Calculated properties

tetragonal zircon bismuth vanadate (space group I4_1/amd), Hf incorporated on the vanadium sublattice, 25% Hf by r2SCAN (remark: doubtful) => total magnetic moment per cell 0.259 Bohr magnetons, maximum spin magnetic moment on a single atom 0.034 Bohr magnetons
Cu2SnBr6, neutral Sn on the Cu site in a sheet, 36-atom cell by r²SCAN+D3(BJ) (remark: doubtful) => E_vac − E_F 5.34 eV